formula & space group & functional & result \\
\hline
Na2Ni3(PO4)2(OH)2 & C2/m & r²SCAN+U shifted to the HSE06 gap & long-wavelength index of refraction 1.68; high-frequency dielectric constant ε$_{∞}$ 2.83; refractive index at 589 nm 1.70; long-wavelength Δn 0.006; birefringence at a wavelength of 589 nm 0.007; Abbe value 57 \\
Mg30MnVO32 & P4/mmm & r²SCAN+U shifted to the HSE06 gap & long-wavelength index of refraction 1.72; high-frequency dielectric constant ε$_{∞}$ 2.96; refractive index at 589 nm 1.74; long-wavelength Δn 0.001; birefringence at a wavelength of 589 nm 0.001; Abbe value 59 \\
Pb2InI5 & I4/mcm & r²SCAN+rVV10 shifted to the HSE06 gap & long-wavelength index of refraction 2.72; high-frequency dielectric constant ε$_{∞}$ 7.37; refractive index at 589 nm 3.01; long-wavelength Δn 0.062; birefringence at a wavelength of 589 nm 0.086; direct absorption onset at α = 1 μm⁻¹ 2.83 eV \\
Na$_{4}$Ge$_{2}$S$_{5}$ & P-1, #2 & r²SCAN shifted to the HSE06 gap & long-wavelength index of refraction 2.14; high-frequency dielectric constant ε$_{∞}$ 4.59; refractive index at 589 nm 2.25; long-wavelength Δn 0.113; birefringence at a wavelength of 589 nm 0.116; Abbe value 14 \\
Bi$_{2}$CuSbSe$_{5}$ & Cmc2$_{1}$, #36 & r²SCAN+rVV10 shifted to the HSE06 gap & long-wavelength index of refraction 4.22; high-frequency dielectric constant ε$_{∞}$ 17.8; refractive index at 589 nm 4.93; long-wavelength Δn 0.481; birefringence at a wavelength of 589 nm 0.538; direct absorption onset at α = 1 μm⁻¹ 0.79 eV \\
K4MgU3N8 & R-3m & r²SCAN shifted to the HSE06 gap & long-wavelength index of refraction 2.41; high-frequency dielectric constant ε$_{∞}$ 5.82; refractive index at 589 nm 2.57; long-wavelength Δn 0.432; birefringence at a wavelength of 589 nm 0.540; Abbe value 11 \\
Ba$_{4}$NiO$_{6}$ & R-3c, #167 & r²SCAN+U shifted to the HSE06 gap & long-wavelength index of refraction 2.22; high-frequency dielectric constant ε$_{∞}$ 4.91; refractive index at 589 nm 2.40; long-wavelength Δn 0.013; birefringence at a wavelength of 589 nm 0.022; direct absorption onset at α = 1 μm⁻¹ 2.67 eV \\
C$_{14}$H$_{11}$CsO$_{4}$ & C2/c, #15 & r²SCAN+rVV10 shifted to the HSE06 gap & long-wavelength index of refraction 1.73; high-frequency dielectric constant ε$_{∞}$ 2.98; refractive index at 589 nm 1.77; long-wavelength Δn 0.207; birefringence at a wavelength of 589 nm 0.237; Abbe value 24 \\
Tl$_{2}$AgBiF$_{6}$ & C2/m, #12 & r²SCAN shifted to the HSE06 gap & long-wavelength index of refraction 1.82; high-frequency dielectric constant ε$_{∞}$ 3.31; refractive index at 589 nm 1.86; long-wavelength Δn 0.015; birefringence at a wavelength of 589 nm 0.018; Abbe value 27 \\
SrAgScTe$_{3}$ & C2/m, #12 & r²SCAN+rVV10 shifted to the HSE06 gap & long-wavelength index of refraction 3.01; high-frequency dielectric constant ε$_{∞}$ 9.05; refractive index at 589 nm 3.77; long-wavelength Δn 0.082; birefringence at a wavelength of 589 nm 0.172; direct absorption onset at α = 1 μm⁻¹ 1.54 eV \\
Cs$_{2}$CaCrBr$_{6}$ & C2/m, #12 & r²SCAN+U+rVV10 shifted to the HSE06 gap & long-wavelength index of refraction 1.75; high-frequency dielectric constant ε$_{∞}$ 3.06; refractive index at 589 nm 1.78; long-wavelength Δn 0.027; birefringence at a wavelength of 589 nm 0.029; Abbe value 29 \\
TlInGa$_{2}$Cl$_{8}$ & P-3, #147 & r²SCAN+rVV10 shifted to the HSE06 gap & long-wavelength index of refraction 1.82; high-frequency dielectric constant ε$_{∞}$ 3.30; refractive index at 589 nm 1.86; long-wavelength Δn 0.032; birefringence at a wavelength of 589 nm 0.036; Abbe value 26 \\